DFT results

tetragonal CrFeTeO6 in P4_2nm by r2SCAN+U => mean phonon frequency (Fe) 252 cm-1, mean phonon frequency (Cr) 314 cm-1, mean phonon frequency (Te) 258 cm-1, mean phonon frequency (O) 481 cm-1
chalcopyrite BeSnAs2 in I-42d by DFT (r2SCAN) => largest longitudinal e 0.08 C/m², largest longitudinal d 0.7 pC/N, largest shear d 1.3 pC/N, size of hydrostatic d 0.0 pC/N, largest longitudinal g 6.2 mV m/N, largest thickness coupling k2 0.0 %
tetragonal titanium tin oxide TiSn2O4 in P4_2/mbc, electron transport by r2SCAN + SOC (remark: The undoped crystal's own electrons and holes change the coefficient by 10 μV/K or more up to 10¹⁸ per cm³ at 900 K, and the second set's often at heavier doping and lower temperature too. Those values hang on the gap, and on giving electrons and holes the same relaxation time. r2SCAN usually makes a gap too narrow) => highest power factor over relaxation time (300 K) 9.3 ×10¹⁰ W/(m K² s), highest power factor over relaxation time (600 K) 18 ×10¹⁰ W/(m K² s), highest power factor over relaxation time (900 K) 23 ×10¹⁰ W/(m K² s)
rhombohedral bismuth aluminum fluoride BiAlF6 in R-3 by DFT (r2SCAN) => formation energy -3.19 eV per atom
rhombohedral calcium magnesium titanium oxide CaMgTi2O6 in R3 by DFT (r2SCAN) => largest longitudinal e 0.80 C/m², largest longitudinal d 4.1 pC/N, largest shear d 7.8 pC/N, size of hydrostatic d 3.4 pC/N, largest longitudinal g 31.7 mV m/N, largest thickness coupling k2 2.5 %
tetragonal europium copper germanide EuCu2Ge2 in I4/mmm by DFT (r2SCAN) => mean phonon frequency (Eu) 97 cm-1, mean phonon frequency (Cu) 137 cm-1, mean phonon frequency (Ge) 165 cm-1
Na2TiOS2 in P21/c by DFT (r2SCAN) => rms displacement along one axis at 0 K (Na) 0.074 Å, rms displacement along one axis at 0 K (Ti) 0.044 Å, rms displacement along one axis at 0 K (O) 0.066 Å, rms displacement along one axis at 0 K (S) 0.059 Å
AgGa5Se4S4 in P-42m by DFT (r2SCAN) (remark: signs depend on the cell's orientation) => ions' part of the Pockels coefficient (r63) -0.71 pm/V, ions' part of the Pockels coefficient (r41) -0.41 pm/V
monoclinic potassium calcium zirconium selenide K2CaZrSe4 in P2/m by r2SCAN+rVV10 (remark: without LO-TO splitting) => highest zone-center phonon frequency 244 cm⁻¹
rhombohedral CmHCl2 in R3m by r2SCAN+rVV10 (remark: without LO-TO splitting) => highest zone-center phonon frequency 1214 cm⁻¹
Cu4HfS4 in I-42m, at 300 K by DFT (r2SCAN) => lattice thermal conductivity (a) 1.5 W/(m K), lattice thermal conductivity (b) 1.5 W/(m K), lattice thermal conductivity (c) 1.1 W/(m K)
monoclinic SnHgAg2TeS3 in Cm by r2SCAN + SOC (remark: The undoped crystal's own electrons and holes change the coefficient by 10 μV/K or more up to 10¹⁹ per cm³ at 300 K, up to 10²⁰ at 600 K and up to 10²⁰ at 900 K, and the second set's often at heavier doping and lower temperature too. Those values, of which some even have their sign reversed, hang on the gap, and on giving electrons and holes the same relaxation time. r2SCAN usually makes a gap too narrow. HSE06 gives these bands a gap of 0.66 eV) => undoped Seebeck coefficient (best conducting, 300 K) -26 μV/K, undoped Seebeck coefficient (best conducting, 600 K) 25 μV/K, undoped Seebeck coefficient (best conducting, 900 K) 39 μV/K, undoped Seebeck coefficient (second, 300 K) -187 μV/K, undoped Seebeck coefficient (second, 600 K) -132 μV/K, undoped Seebeck coefficient (second, 900 K) -128 μV/K
orthorhombic CaB2S4 in Cccm by DFT (r2SCAN) => rms displacement along one axis at 298 K (Ca) 0.104 Å, rms displacement along one axis at 298 K (B) 0.086 Å, rms displacement along one axis at 298 K (S) 0.086 Å
monoclinic Na(CH4ON2)Cl·H2O in C2, hole carriers by HSE06 + SOC (remark: The holes are so heavy that they may hop rather than move in bands, which the calculation assumes) => Seebeck coefficient at 900 K (doping 1e+18 per cm³) 813 μV/K, Seebeck coefficient at 900 K (doping 1e+19 per cm³) 614 μV/K, Seebeck coefficient at 900 K (doping 1e+20 per cm³) 416 μV/K, Seebeck coefficient at 900 K (doping 1e+21 per cm³) 214 μV/K
CdI2-type silicon(IV) sulfide in P-3m1 by r2SCAN+rVV10 and r2SCAN => electron Frohlich coupling 0.661, electron polaron binding 39 meV, electron polaron mass 0.47 m_e, hole Frohlich coupling 0.757, hole polaron binding 44 meV, hole polaron mass 0.63 m_e
CuS3O9 in Cc by r2SCAN and HSE06 => electronic permittivity 2.59, ionic permittivity 2.88, refractive index 1.61, birefringence 0.081, reflectance below the gap 0.055, electronic polarisability 14.7 Å³ per formula unit
trigonal SnGaSbO6 in P-31c, electron transport by HSE06 + SOC => Seebeck coefficient at 300 K (doping 1e+18 per cm³) -305 μV/K, Seebeck coefficient at 300 K (doping 1e+19 per cm³) -129 μV/K, Seebeck coefficient at 300 K (doping 1e+20 per cm³) -33 μV/K
monoclinic NiBF5 in C2/c by hybrid DFT (HSE06) => electronic permittivity 2.00, refractive index 1.41, birefringence 0.041, reflectance below the gap 0.029, electronic polarisability 4.83 Å³ per formula unit
monoclinic CaSi7N10 in Pc by DFT (r2SCAN) => static dielectric constant 13.2
tetragonal platinum gallium tantalum oxide PtGaTaO6 in P4_2nm by DFT (r2SCAN) => largest longitudinal e 0.49 C/m², largest longitudinal d 1.4 pC/N, largest shear d 1.4 pC/N, size of hydrostatic d 0.5 pC/N, largest longitudinal g 8.0 mV m/N, largest thickness coupling k2 0.3 %
monoclinic ordered CuGaTe1.5Se0.5 in C2, hole carriers by HSE06 + SOC => Seebeck coefficient at 300 K (doping 1e+18 per cm³) 440 μV/K, Seebeck coefficient at 300 K (doping 1e+19 per cm³) 251 μV/K, Seebeck coefficient at 300 K (doping 1e+20 per cm³) 97 μV/K, Seebeck coefficient at 300 K (doping 1e+21 per cm³) 34 μV/K
monoclinic Sb2SeS2 in C2/m by r2SCAN + SOC (remark: The undoped crystal's own electrons and holes change the coefficient by 10 μV/K or more up to 10¹⁸ per cm³ at 900 K, and the second set's often at heavier doping and lower temperature too. Those values hang on the gap, and on giving electrons and holes the same relaxation time. r2SCAN usually makes a gap too narrow. HSE06 gives these bands a gap of 1.36 eV) => undoped Seebeck coefficient with scattering by density of states (600 K) -544 μV/K, undoped Seebeck coefficient with scattering by density of states (900 K) -432 μV/K
NiTeO4 in P21/c by r2SCAN+U => energy above hull 0.0 meV/atom, density 6.29 g/cm³, formation energy with spin-orbit coupling -1.208 eV/atom
monoclinic MgAsS3 in C2/m, hole carriers by r2SCAN + SOC => highest power factor over relaxation time (300 K) 26 ×10¹⁰ W/(m K² s), highest power factor over relaxation time (600 K) 37 ×10¹⁰ W/(m K² s), highest power factor over relaxation time (900 K) 40 ×10¹⁰ W/(m K² s)